Formula; Symmetry; System; Theory; Remark; Result
initially clean InP(110) after adsorption of 2.7 I atoms per nm²; -; removal of one surface atom as InI(g), 1.47 nm² cell; r²SCAN+rVV10; "not checked against measurements; a rebuilt layer, which a real surface needn't reach; an upper bound"; removal energy (at the easiest site found, with any ligands taken from the surface) 2.72 eV
reaction Si2H6* → 2 SiH3* on Co/Si-terminated CoSi(100) precovered with 1.9 (Cp) per nm²; -; 1.56 nm² cell; r²SCAN+rVV10//rev-vdW-DF2; "the same calculation in rev-vdW-DF2 missed its lab check on clean surfaces' barriers; it may split as it lands; the slab's lower magnetic state isn't used"; activation barrier from the adsorbed reactant 0.61 eV
hafnium oxide; -; recoiling Hf atom, monoclinic baddeleyite structure, axes a < b < c, β = 99°, bonded to 7 O, 192-atom cell at 0 K, kicked along [-0.6 -0.44 1], 25° from pointing at a bonded neighbour, on a line that passes 0.9 Å from the O atom 2.0 Å ahead, one trajectory after a recoil of 17.2 eV; HSE06 on r²SCAN geometries; "not checked against measurements; may be off, as a trajectory didn't conserve energy well"; potential energy over the perfect crystal's (at the trajectory's highest frame) 11.96 eV
HfN; Fm-3m; interstitial Sb; optB86b-vdW on r²SCAN geometries; "not checked against measurements; it pushes an atom of N off its site"; solution energy (against bulk Sb) 12.61 eV